transition-state theory on optB88-vdW//r²SCAN+rVV10 predicts that the reaction OH* + BuPO3H2 → O2P(OH)Bu* + H2O (BuPO3H2 = butylphosphonic acid) on a-SiO$_{2}$ with an OH site density of 4.1 sites/nm² (in-plane cell area 1.45 nm², pressure of the gas 10 Pa) (remark: not checked against measurements; one patch of a glass that a learned potential made; the slab has a lower form) has a k$_{B}$ T² d ln k$_{des}$/dT for the gaseous product at 250 °C of 0.31 eV and a log10 k$_{des}$ (k$_{des}$ in s⁻¹) for the gaseous product at 250 °C of 12.7.

transition-state theory on r²SCAN+rVV10 predicts that the reaction [C6H5N]H* + MoCl5 → [C6H5N]MoCl4* + HCl at a full inhibitor layer of aniline (bound by aniline → C6H6N* + H*; 1.7 per nm²), less one molecule per cell, on clean amorphous HfO$_{2}$ (in-plane cell area 1.19 nm², pressure of the gas 10 Pa) (remark: not checked against measurements; an upper limit; one patch of a glass that a learned potential made; other bonds change too; the reference layer relaxed to a lower form; with estimated vibrations) has a k$_{B}$ T² d ln k$_{des}$/dT for the gaseous product at 400 °C of 0.93 eV, a log10 of the frequency factor for desorption of the gaseous product in s⁻¹ at 400 °C of 14.5 and a log10 k$_{des}$ (k$_{des}$ in s⁻¹) for the gaseous product at 400 °C of 7.5.

transition-state theory on HSE06-D3(BJ)//r²SCAN+rVV10 gives the reaction Ru(tmm)(CO)3 → Ru(tmm)(CO)2* + CO (Ru(tmm)(CO)3 = tricarbonyl(trimethylenemethane)ruthenium) at a full inhibitor layer of acetic acid (bound by AcOH + OH* → C2H3O2* + H2O; 3.4 per nm²) on a-WO$_{3}$ surface (4.1 OH nm⁻²) representing the native oxide of tungsten (in-plane cell area 1.46 nm², pressure of the gas 10 Pa) (remark: not checked against measurements; one patch of a glass that a learned potential made; with estimated vibrations) a k$_{B}$ T² d ln k$_{des}$/dT for the gaseous product at 250 °C of 0.29 eV and a log10 k$_{des}$ (k$_{des}$ in s⁻¹) for the gaseous product at 250 °C of 11.3.

transition-state theory on rev-vdW-DF2//r²SCAN+rVV10 predicts that the reaction C4H11O3Si* + H* → C4H10 + H2O3Si* at a full inhibitor layer of butyltrihydroxysilane (bound by Si(nBu)(OH)3 + OH* → SiC4H11O3* + H2O; 3.6 per nm²) on a-Al$_{2}$O$_{3}$ with an OH site density of 7.2 sites/nm² (lateral cell area: 1.11 nm²) (remark: r2SCAN+rVV10 missed its lab check on layers' densities and losses; one patch of a glass that a learned potential made; the slab has a lower form) has a k$_{B}$ T² d ln k$_{des}$/dT for the gaseous product at 250 °C of 0.26 eV and a log10 k$_{des}$ (k$_{des}$ in s⁻¹) for the gaseous product at 250 °C of 12.9.

transition-state theory on rev-vdW-DF2//r²SCAN+rVV10 gives the reaction N-H* + SiCl4 → N-SiCl3* + HCl on non-crystalline Si$_{3}$N$_{4}$ with 4.3 surface NH$_{2}$ and 4.3 surface NH per square nanometer (in-plane cell area 1.16 nm², pressure of the gas 10 Pa) (remark: not checked against measurements; its edge-sharing tetrahedra may be unusually reactive; one patch of a glass that a learned potential made; the adsorbed by-product has given its proton to another atom; the slab has a lower form) a k$_{B}$ T² d ln k$_{des}$/dT for the gaseous product at 250 °C of 1.10 eV and a log10 k$_{des}$ (k$_{des}$ in s⁻¹) for the gaseous product at 250 °C of 5.7.

transition-state theory on r²SCAN+rVV10 gives the reaction MoCl4* + H2 → MoHCl3* + HCl on Cu2O(100) with 5.6 bridging OH per nm² (a model of copper's native oxide), carrying the product of O-H* + MoCl5 → O-MoCl4* + HCl (in-plane cell area 1.43 nm², pressure of the gas 10 Pa) (remark: not checked against measurements) a k$_{B}$ T² d ln k$_{des}$/dT for the gaseous product at 250 °C of 0.31 eV, a log10 of the frequency factor for desorption of the gaseous product in s⁻¹ at 250 °C of 14.8 and a log10 k$_{des}$ (k$_{des}$ in s⁻¹) for the gaseous product at 250 °C of 11.8.

transition-state theory on r²SCAN+rVV10 predicts that the reaction C6H6N* + H2O → aniline + OH* at a full inhibitor layer of aniline (bound by aniline + OH* → C6H6N* + H2O; 2.7 per nm²) on a-TiO$_{2}$ with an OH site density of 4.1 sites/nm² (in-plane cell area 1.46 nm², pressure of the gas 10 Pa) (remark: this method missed its lab check on layers' densities and losses; one patch of a glass that a learned potential made) has a k$_{B}$ T² d ln k$_{des}$/dT for the gaseous product at 250 °C of 0.79 eV, a log10 of the frequency factor for desorption of the gaseous product in s⁻¹ at 250 °C of 18.1 and a log10 k$_{des}$ (k$_{des}$ in s⁻¹) for the gaseous product at 250 °C of 10.5.

transition-state theory on optB88-vdW//r²SCAN+rVV10 gives the reaction [C5H6O2]H* + Hf(NEtMe)4 → [C5H6O2]Hf(NEtMe)3* + HNEtMe (Hf(NEtMe)4 = tetrakis(ethylmethylamido)hafnium) at a full inhibitor layer of acetylacetone (enol) (bound by Hacac → C5H7O2* + ½ H2; 2.5 per nm²) on clean Ru(0001) surface (in-plane cell area 1.57 nm², pressure of the gas 10 Pa) (remark: not checked against measurements; with estimated vibrations) a k$_{B}$ T² d ln k$_{des}$/dT for the gaseous product at 250 °C of 0.89 eV and a log10 k$_{des}$ (k$_{des}$ in s⁻¹) for the gaseous product at 250 °C of 7.6.

transition-state theory on r²SCAN+rVV10 predicts that the reaction [C6H6N]* + HfCl4 → Cl* + [C6H6N]HfCl3 at a full inhibitor layer of aniline (bound by aniline → C6H6N* + ½ H2; 4.3 per nm²), less one molecule per cell, on bare NiAl(110) slab (in-plane cell area 0.92 nm², pressure of the gas 10 Pa) (remark: not checked against measurements; with estimated vibrations) has a k$_{B}$ T² d ln k$_{des}$/dT for the gaseous product at 250 °C of 0.98 eV, a log10 of the frequency factor for desorption of the gaseous product in s⁻¹ at 250 °C of 17.8 and a log10 k$_{des}$ (k$_{des}$ in s⁻¹) for the gaseous product at 250 °C of 8.4.

transition-state theory on rev-vdW-DF2//r²SCAN+rVV10 predicts that the reaction O-H* + Hf(NMe2)4 → O-Hf(NMe2)3* + HNMe2 (Hf(NMe2)4 = tetrakis(dimethylamido)hafnium) on amorphous MoO$_{3}$ slab with a surface OH density of 4.1 per nm², modeling the native oxide on molybdenum (in-plane cell area 1.46 nm², pressure of the gas 10 Pa) (remark: not checked against measurements; a structure isn't fully relaxed; an upper limit; its electronic state is in doubt; one patch of a glass that a learned potential made; the path was followed in a higher electronic state) has a k$_{B}$ T² d ln k$_{des}$/dT for the gaseous product at 250 °C of 1.09 eV and a log10 k$_{des}$ (k$_{des}$ in s⁻¹) for the gaseous product at 250 °C of 8.2.

transition-state theory on optB88-vdW//r²SCAN+rVV10 predicts that the reaction [O]* + Ru(tmm)(CO)3 → [O]Ru(tmm)(CO)2* + CO (Ru(tmm)(CO)3 = tricarbonyl(trimethylenemethane)ruthenium) at a full inhibitor layer of acetic acid (bound by AcOH → C2H3O* + O* + ½ H2; 3.9 per nm²), less one molecule per cell, on clean Mo(110) surface (in-plane cell area 1.54 nm², pressure of the gas 10 Pa) (remark: not checked against measurements; with estimated vibrations) has a k$_{B}$ T² d ln k$_{des}$/dT for the gaseous product at 250 °C of 1.77 eV and a log10 k$_{des}$ (k$_{des}$ in s⁻¹) for the gaseous product at 250 °C of -0.7.

transition-state theory on optB88-vdW//r²SCAN+rVV10 predicts that the reaction C6H6N* + H* → aniline at a full inhibitor layer of aniline (bound by aniline + OH* → C6H6N* + H2O; 3.6 per nm²) on wurtzite CoO(0001) with 5.7 bridging OH per nm² (a model of cobalt's native oxide) (1.40 nm² cell) (remark: r2SCAN+rVV10 missed its lab check on layers' densities and losses; other bonds change too; this method nearly closes the oxide's gap) has a k$_{B}$ T² d ln k$_{des}$/dT for the gaseous product at 250 °C of 1.14 eV and a log10 k$_{des}$ (k$_{des}$ in s⁻¹) for the gaseous product at 250 °C of 7.2.